transition-state theory on optB88-vdW//r2SCAN+rVV10 predicts that the reaction [C2H4S2]H* + Ru(EtCp)2 → [C2H4S2]Ru(EtCp)* + EtCpH (Ru(EtCp)2 = bis(ethylcyclopentadienyl)ruthenium) at a full inhibitor layer of 1,2-ethanedithiol (bound by ethanedithiol + NH2* → C2H5S2* + NH3; 3.4 per nm²) on a-Si3N4 with 4.3 NH2/nm² and 4.3 NH/nm² (1.16 nm² cell, gas at 10 Pa) (remark: not checked against measurements; its edge-sharing tetrahedra may be unusually reactive; one patch of a glass that a learned potential made; the reference layer relaxed to a lower form; the slab has a lower form; with estimated vibrations) has a log10 of the rate constant of the reverse reaction in s⁻¹ at 250 °C of 4.8, a log10(k_des/s⁻¹) of the gaseous product at 250 °C of 12.9 and a decadic logarithm of the reaction probability per incident molecule at 250 °C of -10.6.
transition-state theory on optB88-vdW//r2SCAN+rVV10 gives the reaction TiBr4 → TiBr3* + Br* at a full inhibitor layer of aniline (bound by aniline → C6H6N* + ½ H2; 1.9 per nm²), less one molecule per cell, on clean Ru(0001) (1.57 nm² cell, gas at 10 Pa) (remark: not checked against measurements; from a constrained structure, not a true saddle; other bonds change too; with estimated vibrations) a log10 of the rate constant of the reverse reaction in s⁻¹ at 400 °C of 9.2.
transition-state theory on optB88-vdW//r2SCAN+rVV10 predicts that the reaction SiMe3(NMe2) → SiMe3* + NMe2* (SiMe3(NMe2) = (dimethylamino)trimethylsilane) on (0001) facet of wurtzite-type ZnO bearing 5.6 bridging hydroxyl (OH) groups per square nanometer (1.08 nm² cell, gas at 10 Pa) (remark: r2SCAN+rVV10 missed its lab check on sticking probabilities; a lower path may exist; an unconfirmed saddle; other bonds change too; the polar slab has an unscreened field; the saddle may be that of another motion; with estimated vibrations) has a log10 of the rate constant of the reverse reaction in s⁻¹ at 250 °C of -2.3.
transition-state theory on r2SCAN+rVV10 gives the reaction MoCl5 → MoCl5* (between the inhibitors) at a full inhibitor layer of aniline (bound by aniline → C6H6N* + ½ H2; 3.7 per nm²) on clean Cu(110) (1.08 nm² cell, gas at 10 Pa) (remark: not checked against measurements; each molecule is taken to wait as the bound ion; from a constrained structure, not a true saddle; the top may be a constrained point on the way into the layer; with estimated vibrations) a log10 of the rate constant of the reverse reaction in s⁻¹ at 400 °C of 8.1.
transition-state theory on r2SCAN+rVV10 predicts that the reaction O-H* + Ru(EtCp)2 → O-Ru(EtCp)* + EtCpH (Ru(EtCp)2 = bis(ethylcyclopentadienyl)ruthenium) at a full inhibitor layer of aniline (bound by aniline + OH* → C6H6N* + H2O; 3.3 per nm²), less one molecule per cell, on OH-terminated hexagonal La2O3(0001) at a coverage of 10.0 OH nm⁻² (1.20 nm² cell, gas at 10 Pa) (remark: not checked against measurements; other bonds change too; the slab has a lower form; the surface has many forms, and lower ones may exist; with estimated vibrations) has a log10 of the rate constant of the reverse reaction in s⁻¹ at 250 °C of 11.0.
transition-state theory on rev-vdW-DF2//r2SCAN+rVV10 predicts that the reaction C4H12NSi* → CH3* + C3H9NSi* at a full inhibitor layer of (dimethylamino)trimethylsilane (bound by SiMe3(NMe2) → SiC4H12N* + CH3*; 1.1 per nm²) on bare WC(0001) with an outermost W layer (0.88 nm² cell) (remark: r2SCAN+rVV10 missed its lab check on layers' densities and losses; the products may lie far above their lowest places; with estimated vibrations) has a log10 of the rate constant of the reverse reaction in s⁻¹ at 250 °C of 3.6.
transition-state theory on rev-vdW-DF2//r2SCAN+rVV10 gives the reaction O-H* + Hf(OiPr)4 → O-Hf(OiPr)3* + iPrOH (Hf(OiPr)4 = tetraisopropoxohafnium) on amorphous Al2O3 with 7.2 OH per nm² (2.22 nm² cell, gas at 10 Pa) (remark: this method missed its lab check on sticking probabilities; a lower path may exist; one patch of a glass that a learned potential made; the slab has a lower form) a log10 of the rate constant of the reverse reaction in s⁻¹ at 250 °C of 9.9.
transition-state theory on r2SCAN+rVV10 gives the reaction C4H9S* → C4H9* + S* at a full inhibitor layer of butanethiol (bound by BuSH → C4H9S* + H*; 4.4 per nm²) on bare Pnma-NiSi(010) (b < a, c) (1.13 nm² cell) (remark: this method missed its lab check on layers' densities and losses; a lower path may exist; the products may lie far above their lowest places; the slab has a lower form; with estimated vibrations) a log10 of the rate constant of the reverse reaction in s⁻¹ at 250 °C of 9.3.
transition-state theory on optB88-vdW//r2SCAN+rVV10 predicts that the reaction [C7H8N]* + MoCl5 → Cl* + [C7H8N]MoCl4* at a full inhibitor layer of p-toluidine (bound by toluidine → C7H8N* + ½ H2; 5.6 per nm²), less one molecule per cell, on pristine TiN(100) (1.78 nm² cell, gas at 10 Pa) (remark: not checked against measurements; each molecule is taken to wait as the bound ion; from a constrained structure, not a true saddle; in the adsorbed product the ligand only bridges to the surface; the top may be a constrained point on the way into the layer; the top of the way in, as none of the reaction's own was located; with estimated vibrations) has a log10 of the rate constant of the reverse reaction in s⁻¹ at 400 °C of 2.4.
transition-state theory on optB88-vdW//r2SCAN+rVV10 gives the reaction Mo(C6H6)2 → C12H11Mo* + H* (by C-H scission) at a full inhibitor layer of aniline (bound by aniline → C6H6N* + ½ H2; 2.7 per nm²), less one molecule per cell, on clean W(110) (1.48 nm² cell, gas at 10 Pa) (remark: not checked against measurements; a spectator ligand has slipped on or left its metal; an unconfirmed saddle; other bonds change too; with estimated vibrations) a log10 of the rate constant of the reverse reaction in s⁻¹ at 250 °C of 3.7.
transition-state theory on HSE06-D3(BJ)//r2SCAN+rVV10 gives the reaction Ru(EtCp)* + H2 → RuH(EtCp)* + H* (with that H on an atom that held the fragment) on hydroxylated monoclinic ZrO2(-111), with 4.5 bridging OH per nm², carrying the product of O-H* + Ru(EtCp)(dmpd) → O-Ru(EtCp)* + Hdmpd (1.33 nm² cell, gas at 10 Pa) (remark: not checked against measurements; a barrierless path may exist; the reference surface relaxed to a lower form; the surface rearranged as it relaxed; with estimated vibrations) a log10 of the rate constant of the reverse reaction in s⁻¹ at 250 °C of 2.1.
transition-state theory on r2SCAN+rVV10 predicts that the reaction HfCpCl3 → C5H4Cl3Hf* + H* (by C-H scission, on the surface's metal atoms; HfCpCl3 = trichloro(cyclopentadienyl)hafnium) on bare c-TaN(100) (distorted) (1.54 nm² cell, gas at 10 Pa) (remark: this method missed its lab check on sticking probabilities; a structure isn't fully relaxed; the ideal slab's distortion is peculiar to this cell; with estimated vibrations) has a log10 of the rate constant of the reverse reaction in s⁻¹ at 250 °C of -3.2 and a decadic logarithm of the reaction probability per incident molecule at 250 °C of 0.0.
transition-state theory on optB88-vdW//r2SCAN+rVV10 predicts that the reaction C8H20NSi* → CH2* + C7H18NSi* at a full inhibitor layer of butyl(dimethylamino)dimethylsilane (bound by SiMe2(nBu)(NMe2) → SiC8H20N* + ½ H2; 2.0 per nm²) on clean Mo(110) (1.54 nm² cell) (remark: r2SCAN+rVV10 missed its lab check on layers' densities and losses; an unconfirmed saddle; the products may lie far above their lowest places; with estimated vibrations) has a log10 of the rate constant of the reverse reaction in s⁻¹ at 250 °C of 8.4.
transition-state theory on HSE06-D3(BJ)//r2SCAN+rVV10 predicts that the reaction O-H* + Mo(MeCp)(CO)2(NO) → O-Mo(CO)2(NO)* + MeCpH (Mo(MeCp)(CO)2(NO) = dicarbonyl(methylcyclopentadienyl)(nitrosyl)molybdenum) at a full inhibitor layer of (dimethylamino)trimethylsilane (bound by SiMe3(NMe2) + H* → SiC3H9* + C2H7N; 2.8 per nm²), less one molecule per cell, on amorphous SiO2 with 4.1 OH per nm² (1.45 nm² cell, gas at 10 Pa) (remark: not checked against measurements; from a constrained structure, not a true saddle; includes a rearrangement of the surface; one patch of a glass that a learned potential made; the slab has a lower form; with estimated vibrations) has a log10 of the rate constant of the reverse reaction in s⁻¹ at 250 °C of 8.9.
transition-state theory on rev-vdW-DF2//r2SCAN+rVV10 gives the reaction Ru(tmm)(CO)3 → RuC7H6O3* (in which the surface's O-H bond parts; Ru(tmm)(CO)3 = tricarbonyl(trimethylenemethane)ruthenium) at a full inhibitor layer of (dimethylamino)trimethylsilane (bound by SiMe3(NMe2) + H* → SiC3H9* + C2H7N; 3.1 per nm²) on hydroxylated m-HfO2(-111) (2.3 terminal OH/nm², 2.3 bridging OH/nm²) (1.31 nm² cell, gas at 10 Pa) (remark: not checked against measurements; a higher saddle may lie on the way; other bonds change too; with estimated vibrations) a log10 of the rate constant of the reverse reaction in s⁻¹ at 250 °C of 10.6.
transition-state theory on optB88-vdW//r2SCAN+rVV10 predicts that the reaction O-H* + Ru(tmm)(CO)3 → O-Ru(CO)3(tmm·H)* (Ru(tmm)(CO)3 = tricarbonyl(trimethylenemethane)ruthenium) at a full inhibitor layer of pyridine (bound by pyridine → C5H4N* + H*; 2.0 per nm²) on amorphous MoO3 with an OH density of 4.1 nm⁻², as a model of native Mo oxide (1.46 nm² cell, gas at 10 Pa) (remark: not checked against measurements; a structure isn't fully relaxed; from a constrained structure, not a true saddle; its electronic state is in doubt; one patch of a glass that a learned potential made; with estimated vibrations) has a log10 of the rate constant of the reverse reaction in s⁻¹ at 250 °C of 4.7.
transition-state theory on rev-vdW-DF2//r2SCAN+rVV10 predicts that the reaction Si-H* + MoCl5 → Si-Cl* + MoHCl4 at a full inhibitor layer of (dimethylamino)trimethylsilane (bound by SiMe3(NMe2) + H* → SiC3H9* + C2H7N; 3.4 per nm²), less one molecule per cell, on Si(100)-(2×1):OH,H (one pair per dimer, OH confined to one side of the dimer row) (1.18 nm² cell, gas at 10 Pa) (remark: not checked against measurements; an unconfirmed saddle; with estimated vibrations) has a log10 of the rate constant of the reverse reaction in s⁻¹ at 400 °C of 4.4 and a decadic logarithm of the reaction probability per incident molecule at 400 °C of -8.1.
transition-state theory on r2SCAN+rVV10 gives the reaction C3H9OSi* + H2 → C3H10OSi + H* at a full inhibitor layer of (dimethylamino)trimethylsilane (bound by SiMe3(NMe2) + H* → SiC3H9* + C2H7N; 2.5 per nm²) on model Ru native oxide: disordered RuO2 overlayer on Ru(0001), 3.8 OH per nm² (1.57 nm² cell, gas at 10 Pa) (remark: this method missed its lab check on layers' densities and losses; an unconfirmed saddle; one patch of a glass that a learned potential made; the saddle covers only part of the step; the top comes before the co-reactant splits; with estimated vibrations) a log10 of the rate constant of the reverse reaction in s⁻¹ at 250 °C of 5.3 and a decadic logarithm of the reaction probability per incident molecule at 250 °C of -5.5.
transition-state theory on r2SCAN+rVV10 predicts that the reaction O-H* + Ru(tmm)(CO)3 → O-Ru(CO)3(tmm·H)* (Ru(tmm)(CO)3 = tricarbonyl(trimethylenemethane)ruthenium) at a full inhibitor layer of butylphosphonic acid (bound by BuPO3H2 → PC4H10O3* + H*; 2.8 per nm²) on wurtzite CoO(0001) with 5.7 bridging OH per nm² (a model of cobalt's native oxide) (1.40 nm² cell, gas at 10 Pa) (remark: not checked against measurements; a higher saddle may lie on the way; a product has no bond to the surface, and might desorb; a surface atom is drawn up, over an unknown barrier; an unconfirmed saddle; other bonds change too; the true top may be higher; with estimated vibrations) has a log10 of the rate constant of the reverse reaction in s⁻¹ at 250 °C of 6.5.
transition-state theory on r2SCAN+rVV10 gives the reaction Mo(CO)3(cht·H)* + H2 → MoH(CO)3* + cht·H2 on amorphous WO3 with 4.1 OH per nm² (a model of tungsten's native oxide), carrying the product of O-H* + Mo(cht)(CO)3 → O-Mo(CO)3(cht·H)* (1.46 nm² cell, gas at 10 Pa) (remark: not checked against measurements; a higher saddle may lie on the way; one patch of a glass that a learned potential made; other bonds change too; the precursor's own reaction is doubtful) a log10 of the rate constant of the reverse reaction in s⁻¹ at 250 °C of 0.1.
transition-state theory on r2SCAN+rVV10 gives the reaction C4H12NSi* → CH3* + C3H9NSi* at a full inhibitor layer of bis(dimethylamino)dimethylsilane (bound by SiMe2(NMe2)2 → SiC4H12N* + C2H6N*; 1.3 per nm²) on clean (001) surface of C54-type TiSi2 (1.57 nm² cell) (remark: this method missed its lab check on layers' densities and losses; the products may lie far above their lowest places; the slab has a lower form; with estimated vibrations) a log10 of the rate constant of the reverse reaction in s⁻¹ at 250 °C of 7.5.